First-principles data

With r²SCAN, we obtain for tetragonal CaAu2O4 in I41/a a crystal density of 9.09 g/cm^3, a ΔE vs. competing phases of -215 meV atom⁻¹ and an E_coh of 4.14 eV per atom.
Calculations on trigonal Ba8Ta7O24 in P3m1 with r²SCAN yield a crystal density of 8.10 g/cm^3, a ΔE vs. competing phases of 46 meV atom⁻¹, an E_coh of 6.81 eV per atom and a total DOS at the Fermi energy of 0.12 per eV per atom.
With r²SCAN, we obtain for pyrochlore Y2Pt2O7 a crystal density of 8.54 g/cm^3, a ΔE vs. competing phases of -120 meV atom⁻¹ and an E_coh of 5.82 eV per atom.
With r2SCAN+rVV10, we obtain for rhombohedral BiGeTe3 in R-3 a crystal density of 6.51 g/cm^3, a ΔE vs. competing phases of -30 meV atom⁻¹ and an E_coh of 3.02 eV per atom.
Calculations on orthorhombic phosphorus sesquisulfide in Pnma with r2SCAN+rVV10 yield a crystal density of 2.15 g/cm^3, a ΔE vs. competing phases of 4 meV atom⁻¹ and an E_coh of 3.50 eV per atom. In experiments on P4S3 (phase not stated), the density is 2.03 g/cm³ (290 K, orthorhombic).
Calculations on L12 NbRu3 with r²SCAN yield a crystal density of 11.33 g/cm^3, a ΔE vs. competing phases of 46 meV atom⁻¹, an E_coh of 6.46 eV per atom and a total DOS at the Fermi energy of 1.03 per eV per atom.
With r²SCAN, we obtain for rhombohedral Th2PbC in R-3m a crystal density of 11.09 g/cm^3, a ΔE vs. competing phases of 8 meV atom⁻¹, an E_coh of 6.07 eV per atom and a total DOS at the Fermi energy of 0.50 per eV per atom.
With r2SCAN+U, we obtain for trigonal Sr3MnTi2O9 in P-3m1 a crystal density of 5.32 g/cm^3 and a ΔE vs. competing phases of -1 meV atom⁻¹.
Calculations on tetragonal Sr2Pd3Sb4 in I4/mmm with r²SCAN yield a crystal density of 7.23 g/cm^3, a ΔE vs. competing phases of 1 meV atom⁻¹, an E_coh of 3.72 eV per atom and a total DOS at the Fermi energy of 0.38 per eV per atom.
Calculations on triclinic VSe5 in P-1 with r2SCAN+rVV10 yield a crystal density of 4.50 g/cm^3, a ΔE vs. competing phases of 53 meV atom⁻¹ and an E_coh of 3.45 eV per atom.
With r²SCAN, we obtain for monoclinic Zr4InN in P2/m a crystal density of 6.98 g/cm^3, a ΔE vs. competing phases of 89 meV atom⁻¹, an E_coh of 5.79 eV per atom and a total DOS at the Fermi energy of 0.56 per eV per atom.
Calculations on Sr2FeTaO6 in P21/c with r²SCAN yield a crystal density of 6.74 g/cm^3, a ΔE vs. competing phases of -30 meV atom⁻¹ and an E_coh of 6.27 eV per atom.